crystal & space group & method & result \\
\hline
Os2OBr8 & C2/m & r2SCAN+rVV10 & electron mass (at 12° from a) 2.3 m_e; electron mass (along b) 2.7 m_e; electron mass (at 12° from the normal to the ab plane) 7.0 m_e \\
NaBa3US6 & R-3c & r2SCAN+rVV10 & electron mass (in the ab plane) 4.3 m_e; electron mass (along c) 3.9 m_e \\
HfY3Li3Se8 & R-3m & r²SCAN & electron mass (in the ab plane) 0.46 m_e; electron mass (along c) 1.4 m_e \\
BeZnTe2 & R3m & r2SCAN+rVV10 & electron mass (in the ab plane) 0.46 m_e; electron mass (along c) 0.23 m_e \\
BaMnCO3F2 & P63/m & r2SCAN+U & electron mass (in the ab plane) 2.9 m_e; electron mass (along c) 5.8 m_e \\
C15H10F2N2O5 & Pc & r2SCAN+rVV10 & electron mass (at 10° from a) 1.2 m_e; electron mass (at 10° from the normal to the ab plane) 14 m_e \\
C13H18Cl2FeN4O & P1 & r2SCAN+rVV10 & electron mass (at 15° from [101]) 19 m_e; electron mass (at 16° from the normal to the ac plane) 48 m_e \\
Ba3SnO5 & I4/mcm & r²SCAN & electron mass (in the ab plane) 0.52 m_e; electron mass (along c) 0.42 m_e \\
Pu2TlBr6 & P-31m & r2SCAN+rVV10 & electron mass (in the ab plane) 36 m_e \\
CrCd2LiF8 & Cmmm & r2SCAN+U & electron mass (along a) 0.95 m_e; electron mass (along b) 2.4 m_e; electron mass (along c) 4.4 m_e \\
SnZrKF7 & Pmna & r²SCAN & electron mass (along b) 4.5 m_e \\
TlFeNpO6 & P-31c & r²SCAN & electron mass (in the ab plane) 1.5 m_e; electron mass (along c) 1.4 m_e \\
Cs2SiTeSeS & C2/m & r2SCAN+rVV10 & electron mass (at 15° from [101]) 0.92 m_e; electron mass (at 7° from [10−1]) 1.8 m_e; electron mass (along b) 2.2 m_e \\
Pr(HCO2)3 & R3m & r²SCAN & electron mass (in the ab plane) 1.3 m_e; electron mass (along c) 1.6 m_e \\
Na3Pr2HoSe6 & C2/m & r2SCAN+rVV10 & electron mass (along a) 0.45 m_e; electron mass (along b) 0.45 m_e; electron mass (normal to the ab plane) 0.63 m_e \\
C8H16N2O12Se2V2 & P-1 & r2SCAN+rVV10 & electron mass (along c) 28 m_e \\
Na4GeS4 & P-421c & r²SCAN & electron mass (in the ab plane) 0.78 m_e; electron mass (along c) 0.85 m_e \\
ZrY2Cs2Se6 & C2/m & r2SCAN+rVV10 & electron mass (along b) 0.41 m_e; electron mass (at 12° from the normal to the bc plane) 0.88 m_e; electron mass (at 12° from c) 1.8 m_e \\
N2H8MnSO4F3 & P21/c & r2SCAN+U+rVV10 & electron mass (at 3° from the normal to the bc plane) 27 m_e \\
C30H32Cl2Cu2N6O2S2 & C2/m & r2SCAN+rVV10 & electron mass (at 7° from c) 2.6 m_e; electron mass (at 7° from the normal to the bc plane) 22 m_e; electron mass (along b) 35 m_e \\
Zn2MnPd2O8 & C2/m & r²SCAN & electron mass (at 3° from the normal to the ab plane) 0.71 m_e; electron mass (along b) 2.1 m_e; electron mass (at 3° from a) 2.8 m_e \\
C12H19CuN5O2S & P-1 & r2SCAN+rVV10 & electron mass (at 4° from b) 48 m_e \\
Rb3MnCl7 & P4/mbm & r2SCAN+U+rVV10 & electron mass (in the ab plane) 43 m_e; electron mass (along c) 1.1 m_e \\
GaPSe4 & C2/c & r2SCAN+rVV10 & electron mass (along [10−1]) 0.46 m_e; electron mass (along b) 0.78 m_e; electron mass (along [101]) 0.81 m_e \\
La4Si2O7S3 & I41/amd & r²SCAN & electron mass (in the ab plane) 6.4 m_e; electron mass (along c) 2.7 m_e \\
C3H8ClNO2 & P21/c & r2SCAN+rVV10 & electron mass (at 4° from the normal to the ab plane) 2.8 m_e; electron mass (along b) 6.7 m_e; electron mass (at 4° from a) 8.7 m_e \\
Mn5KS8 & P-1 & r²SCAN & electron mass (at 21° from [110]) 0.84 m_e; electron mass (at 31° from the normal to the bc plane) 1.5 m_e; electron mass (at 14° from c) 1.8 m_e \\
AmMn3Ra4O12 & R-3m & r2SCAN+U & electron mass (in the ab plane) 35 m_e \\
C14H24N6Rb2 & P-1 & r2SCAN+rVV10 & electron mass (at 5° from c) 4.1 m_e; electron mass (at 8° from a) 26 m_e; electron mass (at 7° from the normal to the ac plane) 45 m_e \\
PbCu2Se3O9 & P-1 & r²SCAN & electron mass (along a) 28 m_e \\
Tl2RuBr2Cl4 & C2/m & r2SCAN+rVV10 & electron mass (at 8° from c) 1.7 m_e; electron mass (along b) 3.4 m_e; electron mass (at 8° from the normal to the bc plane) 4.5 m_e \\
AuCsO & I4/mmm & r2SCAN+rVV10 & electron mass (in the ab plane) 0.23 m_e; electron mass (along c) 1.0 m_e \\